Calculated properties

Crystal & Symmetry & lab value & Functional & Result \\
\hline
γ-manganese selenide & - & MnSe (Fm-3m): refractive index = 3.12 (at 589 nm); MnSe (α, Fm-3m): electronic permittivity = 8 (between 0.1 and 1.0 eV, infrared reflectivity dispersion analysis) & r2SCAN shifted to the HSE06 gap & long-wavelength index of refraction 2.36; high-frequency dielectric constant ε∞ 5.57; refractive index at 589 nm 2.51; static electronic birefringence 0.042; birefringence at 589 nm 0.058; Abbe value 12 \\
Cs2Pa2PuTe6 & #12 & - & r2SCAN+rVV10 & heat of formation -1.3 eV/atom \\
Hf5Rh4Zn & P4/mmm & - & r2SCAN & ρλ along the worst axis 24.3 ×10⁻¹⁶ Ω m² \\
Ti2Ni-type Hf2Rh & - & - & r2SCAN & unscreened plasma energy of the conduction electrons 2.22 eV; first (lowest) plasmon energy 15.37 eV; solar energy absorption of an opaque layer 45 %; visible transmittance T_vis at a film thickness of 10 nm 24 %; average interband contribution to Im(ε) in the 800–2500 nm range 39 \\
Ti5Rh6Zn & Immm & - & r2SCAN & volume per atom 14 Å³ per atom \\
Cs4Sn2Te7 & #15 & - & HSE06 & calculated minimum direct band gap 1.94 eV; calculated band-gap energy (incl. SOC) 1.79 eV; calculated minimum direct band gap with spin-orbit coupling 1.79 eV \\
Mo2SBr2 & #63 & - & r2SCAN+rVV10 & average Bader charge of Mo 0.95 e; average Bader charge of S -0.91 e; average Bader charge of Br -0.49 e \\
C14H13N5O5 & #2 & - & r2SCAN+rVV10 & heat of formation -0.2 eV/atom \\
CaSiTeO6 & #149 & - & r2SCAN & average electron effective mass 0.59 m_e \\
NiAuAs4 & P21/c & - & r2SCAN & 400–700 nm absorption cross section per volume of a sphere in water in the small-particle limit 8.9 μm²/μm³; 700–1350 nm absorption cross section per volume of a sphere in water in the small-particle limit 3.4 μm²/μm³ \\
CuTaF6 & #148 & - & r2SCAN shifted to the HSE06 gap & ordinary refractive index at 589 nm 1.96; real part of the refractive index for E ∥ c at 589 nm 2.06 \\
BaSr2Al2 & #36 & - & r2SCAN+rVV10 & average Bader volume of Ba 40.1 Å³; average Bader volume of Sr 36.7 Å³; average Bader volume of Al 43.7 Å³ \\